Relaxed structures from a DFT study of Bi on Zn's site in Zn4SeS3 (P-43m)

They can include metastable forms and reference structures, such as a clean host or a free molecule. Learned potentials proposed many of the starting structures, and made any amorphous part.

A periodic cell (BiS18Se6Zn23, charge +3), relaxed in r2SCAN with forces of up to 0.14 eV/Å left:
48
Lattice="-5.4591 -5.4591 5.4591 -5.4591 5.4591 5.4591 -5.4591 0 -10.9182" pbc="T T T"
Zn -6.939 1.334 -6.789
S -8.088 -2.624 -5.533
Se -5.441 0.008 -5.474
Se -10.91 0.015 -5.45
S -8.195 2.74 -5.45
Bi -9.556 -4.104 -4.103
Zn -9.502 1.385 -4.058
Zn -6.756 -1.314 -3.953
S -8.172 0.021 -2.724
S -2.742 -0.015 -2.742
S -10.893 2.735 -2.743
S -5.43 2.714 -2.711
S -10.989 -2.626 -2.638
Zn -12.24 1.333 -1.483
Zn -4.067 -1.381 -1.384
Zn -6.826 1.405 -1.38
Zn -6.744 -3.947 -1.302
Zn -9.411 -1.305 -1.309
Zn -9.552 3.97 -1.312
S -8.183 -2.726 0.015
Se -10.922 0.013 0.014
Se -5.463 -0.01 0.006
S -8.165 2.715 0.011
Zn -9.508 -4.049 1.41
Zn -12.215 -1.496 1.355
Zn -6.858 -1.373 1.412
Zn -9.476 1.394 1.414
Zn -4.101 1.404 1.38
Zn -6.861 4.064 1.4
S -5.46 -2.736 2.727
S -8.179 0 2.735
S -2.732 0.014 2.708
S -10.883 2.729 2.722
S -5.484 2.715 2.723
S -13.533 -0.066 2.826
Zn -6.974 -3.965 3.962
Zn -9.5 -1.383 4.041
Zn -4.148 -1.315 3.978
Zn -3.998 3.957 3.961
Zn -6.872 1.387 4.058
Se -5.618 5.309 5.314
S -8.205 2.717 5.447
S -8.208 -2.734 5.465
Se -10.912 -0.026 5.453
Zn -6.948 -1.318 6.764
Zn -9.544 1.409 6.842
Zn -6.96 3.957 6.939
S -8.213 0.008 8.188

A periodic cell (BiS18Se6Zn23, charge +1), relaxed in r2SCAN:
48
Lattice="-5.4591 -5.4591 5.4591 -5.4591 5.4591 5.4591 -5.4591 0 -10.9182" pbc="T T T"
Zn -6.956 1.377 -6.795
S -8.02 -2.508 -5.685
Se -5.429 0.038 -5.481
S -8.229 2.734 -5.42
Bi -9.466 -3.988 -3.98
Zn -6.794 -1.323 -4.038
Zn -9.527 1.381 -4.049
S -10.894 2.733 -2.75
S -5.476 -2.718 -2.714
S -8.196 -0.003 -2.723
S -2.734 -0.019 -2.743
S -5.421 2.675 -2.721
S -11.169 -2.507 -2.537
Zn -12.264 1.383 -1.461
Zn -4.063 -1.39 -1.392
Zn -6.859 1.392 -1.392
Zn -6.794 -4.047 -1.323
Zn -9.513 -1.317 -1.322
Zn -9.537 3.96 -1.306
S -8.192 -2.718 -0.012
Se -5.464 -0.004 -0.003
Se -10.944 0.04 0.054
S -8.183 2.673 0.052
Zn -9.479 -4.061 1.396
Zn -12.242 -1.498 1.389
Zn -6.884 -1.37 1.389
Zn -1.458 -1.444 1.445
Zn -4.087 1.427 1.361
Zn -6.859 4.04 1.408
Zn -9.521 1.4 1.465
S -5.493 -2.704 2.716
S -8.195 -0.005 2.75
S -2.744 0.048 2.684
S -5.461 2.715 2.734
S -13.451 -0.239 2.939
Zn -6.929 -4.004 3.999
Zn -9.537 -1.394 4.047
Zn -4.121 -1.309 3.961
Zn -4.028 4.018 4.016
Zn -6.872 1.403 4.065
Se -5.584 5.366 5.347
S -8.209 -2.713 5.446
Se -10.894 -0.02 5.502
Se -5.474 0.005 5.463
S -8.205 2.726 5.462
Zn -6.976 -1.308 6.817
Zn -9.551 1.438 6.866
S -8.238 0.055 8.205

A periodic cell (BiS18Se6Zn23, charge -1), relaxed in r2SCAN with forces of up to 0.14 eV/Å left:
48
Lattice="-5.4591 -5.4591 5.4591 -5.4591 5.4591 5.4591 -5.4591 0 -10.9182" pbc="T T T"
Zn -6.922 1.358 -6.853
S -7.936 -2.473 -5.703
Se -5.374 0.058 -5.513
S -8.238 2.69 -5.486
Zn -9.513 1.397 -4.059
Zn -6.76 -1.311 -4.035
Bi -9.059 -3.735 -3.58
S -2.691 -0.016 -2.75
S -10.943 2.677 -2.771
S -5.36 -2.642 -2.723
S -8.172 0.036 -2.721
S -5.386 2.652 -2.724
S -11.189 -2.456 -2.504
Zn -7.05 -3.824 -1.582
Zn -12.311 1.339 -1.456
Zn -3.975 -1.379 -1.378
Zn -6.84 1.414 -1.388
Zn -9.485 -1.337 -1.328
Zn -9.573 3.878 -1.34
Se -5.445 -0.018 -0.007
S -8.182 -2.64 0.114
Se -10.947 0.044 0.077
S -8.181 2.641 0.075
Zn -12.259 -1.568 1.339
Zn -4.061 1.42 1.347
Zn -9.445 -4.075 1.408
Zn -6.826 4.074 1.351
Zn -6.834 -1.353 1.47
Zn -9.51 1.384 1.487
S -2.733 0.028 2.655
S -5.468 2.698 2.683
S -5.462 -2.72 2.752
S -8.188 -0.007 2.792
S -13.401 -0.482 2.979
Zn -4.067 -1.343 3.984
Zn -4.139 4.04 4.049
Zn -6.848 -4.093 4.067
Zn -9.588 -1.365 4.093
Zn -6.851 1.415 4.066
S -8.205 -2.711 5.422
Se -10.995 0.095 5.406
Se -5.537 5.376 5.391
Se -5.456 -0.01 5.453
S -8.203 2.684 5.476
Zn -6.965 -1.332 6.814
Zn -9.589 1.385 6.845
Zn -6.865 4.043 6.806
S -8.274 0.018 8.186

A periodic cell (BiS18Se6Zn23, charge -3), relaxed in r2SCAN with forces of up to 0.30 eV/Å left:
48
Lattice="-5.4591 -5.4591 5.4591 -5.4591 5.4591 5.4591 -5.4591 0 -10.9182" pbc="T T T"
Zn -6.817 1.517 -6.937
S -8.201 -2.565 -5.515
Se -5.483 0.092 -5.465
S -8.217 2.735 -5.527
Zn -6.87 -1.341 -4.091
Zn -9.514 1.478 -4.052
Zn -12.333 -1.301 -4.005
S -11.13 2.696 -2.867
S -10.95 -2.589 -2.754
S -2.656 0.026 -2.77
S -5.419 -2.584 -2.722
S -8.176 0.084 -2.731
S -7.854 3.899 -2.009
Zn -10.015 4.452 -1.896
Zn -6.985 -3.891 -1.514
Zn -9.548 -1.325 -1.438
Zn -4.039 -1.286 -1.435
Zn -6.938 1.626 -1.426
Zn -12.403 1.472 -1.327
S -8.145 -2.551 0.018
Se -10.916 0.042 0.009
Se -5.442 0.091 -0.048
S -8.077 2.441 0.447
Zn -1.459 -1.321 1.237
Zn -9.335 -4.074 1.275
Zn -12.283 -1.491 1.372
Zn -6.838 -1.252 1.405
Zn -4.055 1.445 1.381
Zn -6.82 4.019 1.423
Zn -9.596 1.311 1.601
Bi -14.042 0.648 2.049
S -10.663 -2.847 2.643
S -5.449 -2.627 2.69
S -2.713 0.065 2.673
S -5.393 2.747 2.776
S -8.19 -0.056 2.878
Zn -6.872 -3.965 4.005
Zn -4.036 -1.299 4.03
Zn -9.576 -1.443 4.108
Zn -6.866 1.456 4.052
Se -5.556 -5.353 5.369
Se -11.006 0.053 5.407
Se -5.475 0.057 5.447
S -8.262 2.751 5.396
S -8.176 -2.668 5.495
Zn -9.594 1.417 6.805
S -8.261 0.085 8.194
Zn -9.571 -1.302 9.571

A periodic cell (BiS18Se6Zn23, charge -2, atomic moments summing to 0.7 μB), relaxed in r2SCAN with forces of up to 0.22 eV/Å left:
48
Lattice="-5.4591 -5.4591 5.4591 -5.4591 5.4591 5.4591 -5.4591 0 -10.9182" pbc="T T T"
Zn -6.819 1.456 -6.971
Se -5.402 0.036 -5.56
S -8.249 2.671 -5.572
S -8.175 -2.54 -5.545
Zn -6.844 -1.311 -4.117
Zn -9.526 1.421 -4.067
Bi -8.808 -4.48 -3.248
S -2.64 0.013 -2.78
S -5.247 2.546 -2.786
S -11.034 2.665 -2.786
S -11.028 -2.497 -2.699
S -5.372 -2.522 -2.723
S -8.188 0.059 -2.726
S -7.709 4.314 -2.257
Zn -6.976 -3.728 -1.505
Zn -9.582 -1.287 -1.36
Zn -3.979 -1.275 -1.397
Zn -12.452 1.448 -1.375
Zn -6.871 1.502 -1.422
Zn -9.655 3.751 -1.299
Se -5.453 0.063 -0.009
S -8.19 -2.509 0.105
Se -11.027 0.057 0.079
S -8.236 2.538 0.207
Zn -9.356 -4.123 1.284
Zn -12.212 -1.701 1.256
Zn -1.384 -1.331 1.312
Zn -6.854 4.058 1.321
Zn -4.039 1.447 1.361
Zn -6.851 -1.254 1.474
Zn -9.619 1.35 1.58
S -5.459 -2.633 2.717
S -2.711 0.057 2.655
S -5.46 2.747 2.678
S -8.215 0.026 2.845
Zn -6.849 -4.001 4.021
Zn -4.038 -1.296 4.015
Zn -4.15 4.117 4.05
Zn -9.599 -1.399 4.065
Zn -6.868 1.488 4.057
Se -5.526 -5.401 5.374
S -8.2 -2.668 5.439
Se -11.005 0.11 5.378
Se -5.484 0.061 5.42
S -8.219 2.769 5.454
Zn -6.921 -1.286 6.843
Zn -9.61 1.442 6.817
S -8.291 0.067 8.166

A periodic cell (BiS18Se6Zn23, atomic moments summing to 0.7 μB), relaxed in r2SCAN:
48
Lattice="-5.4591 -5.4591 5.4591 -5.4591 5.4591 5.4591 -5.4591 0 -10.9182" pbc="T T T"
Zn -6.969 1.347 -6.835
S -7.987 -2.473 -5.769
Se -5.413 0.039 -5.511
S -8.246 2.712 -5.46
Zn -6.809 -1.324 -4.07
Zn -9.532 1.386 -4.073
Bi -9.171 -3.707 -3.71
S -10.916 2.712 -2.785
S -5.479 -2.715 -2.726
S -8.204 0.009 -2.735
S -2.734 -0.033 -2.747
S -5.42 2.654 -2.739
S -11.231 -2.486 -2.522
Zn -12.287 1.364 -1.493
Zn -6.824 -4.065 -1.357
Zn -4.058 -1.408 -1.401
Zn -6.868 1.393 -1.397
Zn -9.538 -1.33 -1.345
Zn -9.561 3.924 -1.342
S -8.199 -2.719 -0.013
Se -5.473 -0.019 -0.016
Se -10.968 0.043 0.053
S -8.197 2.659 0.054
Zn -4.085 1.418 1.349
Zn -9.473 -4.08 1.384
Zn -12.265 -1.533 1.355
Zn -6.895 -1.381 1.387
Zn -6.861 4.035 1.398
Zn -9.541 1.391 1.457
S -2.753 0.024 2.644
S -5.519 -2.725 2.705
S -8.208 -0.011 2.746
S -5.468 2.702 2.716
S -13.428 -0.33 2.953
Zn -4.133 -1.331 3.93
Zn -6.878 -4.093 4.048
Zn -9.551 -1.41 4.042
Zn -6.867 1.394 4.058
Zn -4.112 4.058 4.051
S -8.215 -2.734 5.417
S -8.211 2.706 5.448
Se -5.509 5.426 5.416
Se -10.898 -0.022 5.492
Se -5.478 -0.02 5.451
Zn -6.995 -1.333 6.8
Zn -6.871 4.049 6.809
Zn -9.558 1.428 6.86
S -8.262 0.035 8.186

A periodic cell (BiS18Se6Zn23, charge +2, atomic moments summing to 0.7 μB), relaxed in r2SCAN with forces of up to 0.23 eV/Å left:
48
Lattice="-5.4591 -5.4591 5.4591 -5.4591 5.4591 5.4591 -5.4591 0 -10.9182" pbc="T T T"
Zn -6.95 1.362 -6.785
S -8.055 -2.565 -5.607
Se -5.44 0.03 -5.473
Se -10.927 0.007 -5.448
S -8.213 2.749 -5.428
Bi -9.529 -4.052 -4.051
Zn -9.516 1.386 -4.055
Zn -6.772 -1.312 -3.99
S -2.758 -0.011 -2.751
S -10.892 2.747 -2.751
S -5.457 -2.711 -2.71
S -8.184 0.013 -2.721
S -5.431 2.701 -2.71
S -11.077 -2.564 -2.578
Zn -12.246 1.367 -1.474
Zn -4.063 -1.382 -1.375
Zn -6.851 1.407 -1.381
Zn -6.776 -3.989 -1.303
Zn -9.461 -1.298 -1.306
Zn -9.551 3.972 -1.3
S -8.183 -2.705 0.01
Se -10.935 0.038 0.042
Se -5.474 -0.006 -0.002
S -8.186 2.697 0.039
Zn -9.503 -4.042 1.397
Zn -12.23 -1.487 1.382
Zn -6.867 -1.364 1.417
Zn -4.097 1.41 1.365
Zn -6.87 4.052 1.412
Zn -1.485 -1.471 1.455
Zn -9.509 1.408 1.455
S -5.476 -2.724 2.733
S -2.733 0.036 2.699
S -5.471 2.71 2.722
S -8.195 0 2.75
S -13.506 -0.141 2.884
Zn -6.968 -3.986 3.974
Zn -4.136 -1.306 3.97
Zn -4.022 3.986 3.99
Zn -9.526 -1.384 4.057
Zn -6.869 1.396 4.061
Se -5.607 5.343 5.326
S -8.205 -2.72 5.46
Se -10.917 -0.02 5.485
S -8.21 2.708 5.462
Zn -6.965 -1.311 6.804
Zn -9.557 1.411 6.855
S -8.227 0.035 8.211

A periodic cell (BiS18Se6Zn23, atomic moments summing to 0.7 μB), relaxed in r2SCAN with forces of up to 0.12 eV/Å left:
48
Lattice="-5.4591 -5.4591 5.4591 -5.4591 5.4591 5.4591 -5.4591 0 -10.9182" pbc="T T T"
Zn -6.923 1.415 -6.817
S -8.159 -2.635 -5.56
Se -5.443 0.013 -5.488
S -8.227 2.741 -5.41
Zn -6.875 -1.389 -4.107
Zn -9.537 1.396 -4.033
Bi -9.769 -4.321 -3.571
S -2.706 -0.017 -2.773
S -5.462 -2.687 -2.728
S -8.167 0.02 -2.739
S -10.898 2.748 -2.736
S -5.372 2.665 -2.74
S -11.231 -2.35 -2.469
Zn -14.897 -1.425 -1.474
Zn -4.036 -1.383 -1.414
Zn -6.835 1.409 -1.409
Zn -12.313 1.469 -1.396
Zn -6.748 -4.032 -1.341
Zn -9.483 -1.275 -1.334
Zn -9.499 3.965 -1.314
S -8.178 -2.718 -0.033
Se -5.438 0.005 -0.021
Se -10.92 0.081 0.05
S -8.16 2.657 0.069
Zn -9.47 -4.089 1.361
Zn -12.195 -1.497 1.352
Zn -6.868 -1.361 1.369
Zn -4.044 1.416 1.357
Zn -6.823 4.04 1.388
Zn -9.513 1.405 1.484
S -5.467 -2.661 2.702
S -2.707 0.047 2.677
S -5.424 2.714 2.708
S -8.171 -0.001 2.75
S -13.289 -0.333 3.021
Zn -6.89 -3.985 3.965
Zn -9.512 -1.399 4.045
Zn -4.017 -1.347 4.007
Zn -6.84 1.423 4.054
Se -5.571 5.351 5.243
S -8.173 -2.709 5.436
Se -5.436 0.023 5.428
S -8.191 2.732 5.445
Se -10.85 -0.004 5.506
Zn -6.947 -1.258 6.784
Zn -9.527 1.463 6.875
Zn -6.859 4.056 6.853
S -8.208 0.096 8.191

A periodic cell (BiS18Se6Zn23, charge -1), relaxed in r2SCAN with forces of up to 0.14 eV/Å left:
48
Lattice="-5.4591 -5.4591 5.4591 -5.4591 5.4591 5.4591 -5.4591 0 -10.9182" pbc="T T T"
Zn -7.004 1.377 -6.855
S -7.962 -2.421 -5.766
Se -5.445 0.089 -5.507
S -8.298 2.741 -5.488
Zn -9.576 1.448 -4.074
Zn -6.851 -1.296 -4.029
Bi -9.14 -3.594 -3.631
S -10.983 2.724 -2.774
S -5.446 -2.658 -2.734
S -2.77 0.004 -2.741
S -8.216 0.111 -2.74
S -5.458 2.707 -2.738
S -11.313 -2.436 -2.518
Zn -6.996 -3.911 -1.483
Zn -9.46 -1.416 -1.451
Zn -12.337 1.352 -1.469
Zn -4.07 -1.368 -1.384
Zn -6.899 1.465 -1.389
Zn -9.617 3.959 -1.359
Se -0.145 -0.067 -0.06
Se -10.945 0.025 -0.001
Se -5.521 0.009 -0.016
S -8.21 -2.662 0.095
S -8.25 2.696 0.054
Zn -12.305 -1.489 1.315
Zn -4.136 1.445 1.341
Zn -9.513 -4.043 1.407
Zn -1.478 -1.401 1.351
Zn -9.587 1.396 1.435
Zn -6.911 4.091 1.367
Zn -6.908 -1.33 1.459
S -2.813 0.052 2.642
S -5.54 -2.696 2.748
S -5.537 2.728 2.683
S -8.248 0.037 2.774
S -13.465 -0.347 2.939
Zn -4.144 -1.315 3.972
Zn -4.203 4.075 4.04
Zn -6.912 -4.08 4.074
Zn -9.621 -1.346 4.062
Zn -6.911 1.443 4.07
S -8.281 -2.697 5.407
Se -11.012 0.069 5.439
Se -5.522 0.012 5.459
S -8.282 2.71 5.47
Zn -7.057 -1.31 6.8
Zn -9.644 1.425 6.859
S -8.333 0.054 8.183

A periodic cell (BiS18Se6Zn23, charge -2, atomic moments summing to 0.7 μB), relaxed in r2SCAN with forces of up to 0.11 eV/Å left:
48
Lattice="-5.4591 -5.4591 5.4591 -5.4591 5.4591 5.4591 -5.4591 0 -10.9182" pbc="T T T"
Zn -6.842 1.433 -6.89
S -8.047 -2.492 -5.649
Se -5.391 0.037 -5.5
S -8.27 2.679 -5.51
Se -10.945 0.005 -5.406
Zn -6.778 -1.354 -4.064
Zn -9.483 1.375 -4.023
Bi -8.638 -4.338 -3.637
S -10.906 2.717 -2.763
S -5.382 -2.692 -2.69
S -11.066 -2.597 -2.683
S -2.679 -0.054 -2.744
S -8.142 -0.008 -2.711
S -5.319 2.625 -2.75
S -13.69 0.052 -2.638
Zn -6.913 -4.047 -1.437
Zn -9.511 -1.454 -1.429
Zn -3.996 -1.391 -1.368
Zn -12.267 1.422 -1.374
Zn -6.784 1.441 -1.423
Zn -9.571 3.844 -1.237
S -8.16 -2.712 0.039
Se -10.85 -0.007 0.009
Se -5.439 -0.023 0.019
Se -0.077 0.039 -0.015
S -8.172 2.523 0.178
Zn -12.696 -1.113 1.126
Zn -9.433 -4.103 1.415
Zn -6.874 -1.378 1.428
Zn -1.384 -1.36 1.378
Zn -4.045 1.398 1.393
Zn -6.831 4.008 1.377
Zn -9.529 1.294 1.551
S -2.729 0.025 2.711
S -5.456 2.685 2.735
S -5.491 -2.696 2.766
S -8.173 -0.056 2.848
S -13.078 -0.87 3.396
Zn -4.104 -1.314 4.03
Zn -6.896 -4.069 4.074
Zn -9.582 -1.464 4.1
Zn -6.853 1.407 4.109
Zn -4.173 4.093 4.097
S -8.192 -2.714 5.494
Se -10.868 0.038 5.537
S -8.192 2.711 5.517
Zn -6.95 -1.344 6.93
Zn -9.526 1.421 6.948

A periodic cell (BiS18Se6Zn23, charge -1), relaxed in r2SCAN:
48
Lattice="-5.4591 -5.4591 5.4591 -5.4591 5.4591 5.4591 -5.4591 0 -10.9182" pbc="T T T"
Zn -6.95 1.342 -6.839
S -7.939 -2.46 -5.776
Se -5.438 0.036 -5.47
S -8.248 2.703 -5.469
Zn -9.533 1.412 -4.058
Zn -6.848 -1.382 -3.986
Bi -9.092 -3.635 -3.625
S -10.941 2.701 -2.766
S -5.389 -2.687 -2.699
S -2.725 -0.017 -2.748
S -8.185 0.075 -2.718
S -5.412 2.678 -2.729
S -11.244 -2.464 -2.492
Zn -6.958 -3.943 -1.48
Zn -12.299 1.327 -1.465
Zn -9.458 -1.388 -1.392
Zn -4.009 -1.382 -1.373
Zn -6.868 1.449 -1.389
Zn -9.592 3.941 -1.334
Se -10.928 0.022 0.044
Se -5.476 -0.006 -0.016
S -8.189 -2.69 0.085
S -8.204 2.679 0.068
Zn -12.271 -1.525 1.342
Zn -4.08 1.414 1.348
Zn -9.489 -4.079 1.4
Zn -6.866 -1.364 1.437
Zn -6.851 4.064 1.382
Zn -9.535 1.387 1.458
S -2.756 0.023 2.647
S -5.498 -2.726 2.73
S -5.479 2.694 2.694
S -8.205 -0.005 2.769
S -13.434 -0.383 2.961
Zn -4.105 -1.348 3.957
Zn -6.862 -4.111 4.063
Zn -9.573 -1.382 4.074
Zn -6.865 1.402 4.064
Zn -4.142 4.039 4.053
S -8.217 -2.727 5.417
Se -10.964 0.044 5.444
Se -5.545 5.376 5.393
Se -5.468 -0.018 5.458
S -8.221 2.683 5.469
Zn -6.987 -1.343 6.812
Zn -6.876 4.04 6.803
Zn -9.585 1.396 6.859
S -8.28 0.017 8.186

A periodic cell (BiS18Se6Zn23, charge -3), relaxed in r2SCAN with forces of up to 0.35 eV/Å left:
48
Lattice="-5.4591 -5.4591 5.4591 -5.4591 5.4591 5.4591 -5.4591 0 -10.9182" pbc="T T T"
Zn -6.788 1.489 -6.944
S -8.264 2.704 -5.606
S -8.2 -2.56 -5.506
Se -5.463 0.078 -5.457
Zn -6.863 -1.342 -4.078
Zn -12.323 -1.282 -4.004
Zn -9.497 1.476 -4.04
S -2.625 -0.009 -2.758
S -11.103 2.69 -2.843
S -10.952 -2.553 -2.722
S -5.414 -2.584 -2.699
S -8.173 0.074 -2.722
S -7.742 3.908 -2.188
Zn -9.895 4.304 -1.75
Zn -6.972 -3.885 -1.502
Zn -9.525 -1.329 -1.396
Zn -4.039 -1.274 -1.419
Zn -6.892 1.622 -1.439
Zn -12.407 1.477 -1.326
Se -10.901 0.075 0.008
Se -5.454 0.092 -0.019
S -8.135 -2.565 0.055
S -8.194 2.516 0.329
Zn -12.533 -1.26 1.138
Zn -9.324 -4.098 1.323
Zn -1.449 -1.339 1.264
Zn -6.831 -1.265 1.435
Zn -4.031 1.438 1.378
Zn -6.849 3.999 1.364
Zn -9.565 1.332 1.625
Bi -14.174 0.714 2.152
S -10.619 -2.88 2.688
S -5.456 -2.646 2.716
S -2.702 0.054 2.679
S -5.433 2.729 2.721
S -8.174 -0.03 2.878
Zn -6.878 -3.984 4.036
Zn -4.034 -1.303 4.032
Zn -9.555 -1.456 4.093
Zn -6.861 1.466 4.069
Se -5.552 -5.391 5.373
Se -10.998 0.043 5.393
S -8.266 2.75 5.417
S -8.157 -2.659 5.514
Se -5.46 0.065 5.45
Zn -9.614 1.41 6.814
S -8.264 0.086 8.193
Zn -9.614 -1.319 9.507

A periodic cell (BiS36Se12Zn47, charge +1), relaxed in r2SCAN:
96
Lattice="5.4591 10.9182 5.4591 5.4591 5.4591 -10.9182 -5.4591 10.9182 -5.4591" pbc="T T T"
Bi 1.479 17.868 -14.894
S 2.921 16.138 -13.452
Zn 4.053 12.293 -12.318
Zn 1.367 14.876 -12.237
Se -0.002 10.932 -10.921
Se 5.462 10.905 -10.91
S 2.756 13.611 -10.885
Se 0.003 16.39 -10.938
S 2.72 19.103 -10.935
Se 5.444 21.84 -10.931
Zn 3.947 9.609 -9.542
Zn 1.398 12.321 -9.519
Zn -1.4 14.982 -9.543
Zn 4.064 14.978 -9.508
Zn 1.399 17.779 -9.513
Zn 4.048 20.44 -9.531
Zn 6.848 23.215 -9.526
S 8.179 10.904 -8.196
S 2.683 10.966 -8.156
S 5.465 13.647 -8.186
S 0.04 13.687 -8.23
S 2.736 16.389 -8.201
S 5.45 19.117 -8.204
S 2.72 21.839 -8.201
S 8.181 21.834 -8.193
S 5.451 24.553 -8.19
S 5.205 8.392 -7.988
Zn -1.318 12.301 -6.97
Zn 1.373 9.527 -6.857
Zn 1.416 15 -6.86
Zn 6.846 14.983 -6.86
Zn 4.054 17.789 -6.876
Zn 9.468 17.84 -6.907
Zn 1.392 20.448 -6.868
Zn 6.83 20.446 -6.873
Zn 4.035 23.224 -6.863
Zn 3.946 6.839 -6.771
Zn 6.856 9.599 -6.775
Zn 4.05 12.353 -6.848
S -2.535 13.852 -5.71
Se -0.023 10.934 -5.453
S 8.177 13.647 -5.463
Se 0.037 16.433 -5.484
Se 5.447 16.386 -5.471
S 2.733 19.124 -5.478
S 8.164 19.121 -5.462
S 2.682 8.225 -5.418
Se 5.433 10.974 -5.417
S 2.718 13.668 -5.449
Zn 1.388 6.858 -4.066
Zn -1.323 9.42 -4.09
Zn 1.407 12.32 -4.058
Zn 4.055 14.996 -4.059
Zn -1.317 15.057 -4.06
Zn 1.423 17.804 -4.071
Zn 6.827 17.785 -4.067
Zn 4.056 20.44 -4.084
Zn 4.053 9.539 -4.043
Zn 6.848 12.344 -4.033
Zn 9.466 14.937 -4.015
S 2.753 5.503 -2.779
S 0.024 8.147 -2.704
S 5.462 8.203 -2.743
S 2.714 10.928 -2.721
S -0.017 13.643 -2.738
S 5.438 13.663 -2.723
S 2.713 16.382 -2.736
S 8.167 16.388 -2.733
S -0.007 19.107 -2.741
S 5.445 19.121 -2.735
S 2.723 21.847 -2.749
Zn 1.369 4.151 -1.507
Zn 1.443 20.395 -1.451
Zn 4.06 6.885 -1.415
Zn 1.4 9.513 -1.401
Zn 4.04 12.328 -1.4
Zn 1.385 14.982 -1.409
Zn 6.832 14.98 -1.402
Zn -1.413 17.779 -1.411
Zn 4.051 17.768 -1.424
Zn -1.321 12.321 -1.32
S 2.728 8.186 0.002
Se 0.044 10.903 0.045
Se 5.446 10.924 -0.011
S 2.712 13.657 -0.007
S 8.181 13.66 -0.013
Se 5.447 16.388 -0.004
S 2.725 19.094 -0.005
Zn 1.401 6.864 1.402
Zn 4.055 9.521 1.385
Zn 1.416 12.331 1.417
Zn 6.848 12.325 1.369
Zn 4.04 14.984 1.377
S 2.732 10.918 2.732
S 5.454 13.66 2.708
Se 5.372 10.845 5.373

A periodic cell (BiS36Se12Zn47, charge -1), relaxed in r2SCAN:
96
Lattice="5.4591 10.9182 5.4591 5.4591 5.4591 -10.9182 -5.4591 10.9182 -5.4591" pbc="T T T"
Bi 1.854 18.091 -14.517
S 2.966 15.897 -13.407
Zn 4.064 12.28 -12.312
Zn 1.339 14.797 -12.271
Zn 4.069 23.243 -12.306
Se 5.469 10.878 -10.905
S 2.74 13.56 -10.871
Se 0.017 16.36 -10.945
Se 5.458 21.817 -10.917
S 2.7 19.162 -10.798
Zn 4.075 15.004 -9.591
Zn 6.81 17.741 -9.566
Zn 3.98 9.54 -9.539
Zn 1.394 12.273 -9.515
Zn 6.863 12.315 -9.512
Zn -1.395 14.966 -9.542
Zn 1.391 17.764 -9.497
Zn 4.061 20.454 -9.461
S 2.685 10.919 -8.166
S 0.03 13.641 -8.24
S 5.441 13.652 -8.221
S 2.733 16.356 -8.206
S 8.141 16.363 -8.234
S 5.466 19.094 -8.187
S 2.696 21.845 -8.17
S 5.396 24.509 -8.208
S 5.185 8.416 -7.928
Zn 1.376 9.504 -6.85
Zn -1.35 12.275 -6.946
Zn 4.05 12.324 -6.887
Zn 1.393 14.969 -6.879
Zn 6.852 14.957 -6.882
Zn 4.061 17.756 -6.886
Zn 1.377 20.422 -6.87
Zn 6.853 20.418 -6.872
Zn 3.969 6.818 -6.807
Zn 6.889 9.569 -6.782
Zn 4.021 23.217 -6.846
S -2.474 13.871 -5.726
S 2.722 13.641 -5.482
S 8.141 13.608 -5.466
Se 0.037 16.426 -5.5
Se 5.457 16.361 -5.474
S 2.744 19.108 -5.495
S 8.18 19.084 -5.481
Se 5.452 21.821 -5.473
S 2.676 8.181 -5.425
Se -0.029 10.898 -5.441
Se 5.422 10.965 -5.423
Zn 1.4 6.814 -4.063
Zn -1.357 9.34 -4.118
Zn 4.039 9.513 -4.067
Zn 1.419 12.304 -4.067
Zn 4.047 14.963 -4.08
Zn 9.502 14.957 -4.121
Zn 1.428 17.785 -4.095
Zn 6.861 17.756 -4.074
Zn 4.048 20.427 -4.079
Zn 6.824 12.328 -4.032
Zn -1.318 15.032 -4.035
S 2.75 5.461 -2.771
S 0.118 13.704 -2.758
S 2.745 16.384 -2.762
S -0.011 19.062 -2.782
S 5.46 19.102 -2.75
S 0.044 8.101 -2.716
S 5.434 8.183 -2.738
S 2.711 10.899 -2.724
S 5.423 13.648 -2.714
S 8.178 16.349 -2.742
S 2.717 21.806 -2.739
Zn -1.595 12.554 -1.595
Zn 1.378 4.081 -1.474
Zn 4.031 6.868 -1.408
Zn 1.326 9.544 -1.384
Zn 4.035 12.294 -1.396
Zn 1.456 14.993 -1.392
Zn 6.838 14.968 -1.411
Zn 4.068 17.758 -1.437
Zn 1.332 20.408 -1.424
Se -0.087 11.017 -0.087
S 2.708 19.052 -0.063
S 2.695 8.192 -0.016
Se 5.446 10.903 0.002
S 2.73 13.632 0.01
S 8.164 13.644 0.002
Se 5.444 16.362 -0.006
Zn 4.034 9.499 1.392
Zn 6.846 12.301 1.407
Zn 4.046 14.957 1.396
Zn 1.393 17.765 1.394
S 2.737 5.478 2.735
S 5.438 13.626 2.725
S 2.724 16.363 2.725
Zn 4.047 12.246 4.048
Se 5.391 10.835 5.387
